Computed values

PET-OMAD-S (machine-learned potential) gives CsKS in P4/nmm a lowest zone-center optical phonon frequency (negative if imaginary) of 43.76 1/cm.
PBEsol gives BaMgCd in P-6m2 a lowest zone-center optical phonon frequency (negative if imaginary) of 76.40 1/cm.
r²SCAN+D3(BJ) predicts that Ga4Te3Se in P3m1 (at 6 GPa) has a lowest zone-center optical phonon frequency (negative if imaginary) of 32.45 1/cm.
LDA predicts that Li$_{4}$SrP$_{2}$ in R$\bar{3}$m has a calculated direct band gap of 1.733 eV.
r2SCAN predicts that TiNiCuAl in F$\bar{4}$3m has a lowest zone-center optical phonon frequency (negative if imaginary) of 133.4 1/cm.
PBEsol predicts that rhombohedral BiFeO$_{3}$ (-2% biaxial strain parallel to (0001)) has a lowest zone-center optical phonon frequency (negative if imaginary) of 96.17 1/cm.
PET-OMat-S (machine-learned potential) gives Ti3AuN in Pm-3m a longitudinal sound speed in the polycrystalline material of 5.829 km/s, a polycrystalline transverse sound velocity of 3.074 km/s and a Debye characteristic temperature from elastic data of 422.9 K.
PBEsol gives NaZn$_{2}$GaO$_{4}$ in I$\bar{4}$2m a cell volume per atom of 12.3 Å³ per atom.